Simulation summary

Q: What does DFT (LDA) give for the (001) facet of rock-salt scandium monosulphide (7.7 Å film)?
A: The N(E) within ~0.2 eV of E$_F$ is 0.472 states/eV per atom.

Q: What does DFT-r2SCAN give for the (10$\bar{1}$0) facet of Ti$_2$ZrC$_3$ (space group P$\bar{3}$m1) (11.0 Å film)?
A: The N(E) within ~0.2 eV of E$_F$ is 0.472 states/eV per atom.